First-principles data

1. monoclinic In2Si2O7 (indium disilicate) (C2/m, no. 12), (110) surface, 5.2 Å slab: PBE electron affinity 5.30 eV
2. monoclinic InGa3Se4 (Cm, no. 8), free-standing 2D crystal, 2-layer: rev-vdW-DF2 (remark: doubtful) electron affinity 4.49 eV
3. rock-salt LiCl (Fm-3m), (001) surface, 15.4 Å film: PBEsol electron affinity 1.10 eV
4. 4H-tin disulfide (P63mc, no. 186), free-standing 2D crystal, 4-layer: r2SCAN+D3(BJ) electron affinity 5.36 eV; vs experimental value: SnS2 (P-3m1): electron affinity = 4.16 eV (single crystal, 300 K, slight surface contamination, possible band bending, XPS and IPES)
5. tetragonal In2Ga3As5(100) surface (I-4m2, no. 119), 6.2 Å slab: PBE electron affinity 4.60 eV
6. gamma-TaNO(001) surface, 19.2 Å slab: PBE0@PBE electron affinity 3.58 eV
7. orthorhombic K2SnTe3(001) surface (Cmce, no. 64), 8.8 Å slab: PBE electron affinity 3.95 eV
8. β-gallium(II) sulfide, free-standing 2D crystal, 2-layer: HSE06@PBE electron affinity 3.67 eV